Simulation summary

| compound | space group | case | functional | remark | result |
|---|---|---|---|---|---|
| W3S4Se2 | Cm, No. 8 | - | r2SCAN+rVV10 | - | hole effective mass (harmonic mean over directions) 0.650 m0 |
| Si6C5Ge | Cm, No. 8 | Ga on the Si site (site 2 of 6), x_Ga = 5.56% | GFN1-xTB (tight binding) | - | electronic DOS in a window of about ±0.4 eV centered on the Fermi energy 0.108 states/eV per atom |
| CaMnO3 | Pnma | (100) surface, 10.7 Å film | r²SCAN | not the ground state | net magnetization 0.6 Bohr magnetons per atom |
| TaNbS2Se2 | P3m1, No. 156 | As on the S site (next to 3 Nb), x_As = 25% | PBE+D3(BJ) | - | a-axis length 3.334 Å; cell parameter along the c axis 12.51 Å; mean distance between the dopant and its 3 nearest neighbours 2.728 Å; relative change in mean atomic volume -0.202 % |
| InAlSb2 | P3m1, No. 156 | (11-20) surface plane, 4.5 Å slab | MACE-MPA-0 (machine-learned potential) | - | E_surf 0.4 J/m2 |
| GaAl3PAs3 | Cm, No. 8 | (010) surface plane, 8.0 Å slab | HSE06@PBE | - | calculated smallest valence-to-conduction band gap at the same k-point 2.209 eV |
| ThRu2Ge2 | I4/mmm, No. 139 | (100) surface plane, 4.2 Å slab | r²SCAN | - | E_surf 1.8 J/m2 |
| LuHf2Zr | P-6m2, No. 187 | - | GGA-PBEsol | - | a-axis length 3.221 Å; cell parameter along the c axis 10.19 Å; crystallographic density Dx 11.30 g cm⁻³; mean NN distance 3.125 Å; minimum nearest-neighbour distance 3.096 Å |
| Sr2TiVO6 | P4/mmm, No. 123 | - | WC | - | calculated energy gap 0.0 eV |
| Li5VP2O9 | I4/mcm | - | GGA-PBE | - | a-axis length 9.307 Å; cell parameter along the c axis 7.887 Å |
| Ti2SiGe | Pmmm | neutral Ti vacancy (site 1 of 2), 32-atom cell | GGA-PBE | - | mean outward NN displacement Δr around the defect -0.058 Å; displacement d_max of the most displaced host atom 0.126 Å |
| B20 CoSi | P213 | (001) surface, 11.0 Å film | GGA-PBEsol | - | mean NN distance 2.292 Å; film thickness measured between the outermost atomic centers 9.481 Å; minimum nearest-neighbour distance 2.268 Å |